{"formula": "Li3Ag5O4", "sg": "C2/m", "xc": "r²SCAN", "enthalpy of formation [eV atom⁻¹]": -0.8}
{"formula": "La2TiGaO6", "sg": "No. 123", "case": "at a pressure of 20 GPa", "xc": "GGA-PBE", "highest spin magnetic moment among all atomic sites [μB]": 0.392}